Calculated properties

Formula  Symmetry  Case  Functional  Result
Ca3HfLaO14Ta3  R-3m  -  r²SCAN  G-modulus 102 GPa; modulus of elasticity in tension 253 GPa
LiCd2InTe4  I-42m  -  HSE  E_f -0.68 eV per atom
Hf2O3Se  Pnma  -  r2SCAN+rVV10  E_f -3.21 eV per atom
Cr2O5W  C2/c  -  r2SCAN+U  density ρ 7.14 g/cm³; E_hull (compound itself excluded from the hull) 77 meV per atom
InN5Y4  C2/m  -  r²SCAN  B0 169 GPa
Au2MoO6Ru  P1  -  r²SCAN  E_f -1.15 eV per atom
Cr4Te5  I4/m  -  r²SCAN  G-modulus 29 GPa; modulus of elasticity in tension 73 GPa
RuSc2Zn  P4/mmm  -  r2SCAN+rVV10  G-modulus 52.1 GPa; modulus of elasticity in tension 135 GPa
CuO3Zn2  P4_2/mmc  -  r²SCAN  E_f -1.30 eV per atom
distorted inverse spinel lithium copper vanadate  -  -  r2SCAN+U  G-modulus 52 GPa; modulus of elasticity in tension 134 GPa
S5Sb2Si  P1  -  r2SCAN+rVV10  atomic volume 25.3 Å3/atom
CaFe2La3N6P2Ti2  P4mm  j: 0.94, double counting: fixed, bands: pbesol, kelvin: 600  PBEsol+DMFT at 600 K with J = 0.94 eV and a fixed double counting  DMFT magnetic-ion character of the band-edge states (lesser of the two edge values, 0 if there is no gap or a broad band defines it) 0.00 %